First-principles data

| Compound | System | Method | Remark | Initial-state ΔBE(Ga 1s) vs. the Ga mean in the defect-free film [eV] | Change in the atom's initial-state Ga 1s binding energy on introducing the defect [eV] |
|---|---|---|---|---|---|
| amorphous Ga-Zn oxide (Ga:Zn = 5:1) | Ga atom (bonded to 4 O; 3.94 Å from the defect) at an O vacancy holding one H (charge +1; as H on metal; the missing O was bonded to 3 Ga; nearest metals Ga at 1.6 Å, Ga at 2.0 Å, Ga at 3.0 Å, Ga at 3.1 Å and Zn at 3.3 Å) | DFT-r2SCAN | not checked against measurements; a learned potential made the glass; includes a lasting rearrangement of the glass; without the cell's charged background, about 0.2 eV higher per unit of positive charge; with the core hole its sign may differ | 0.02 | -0.11 |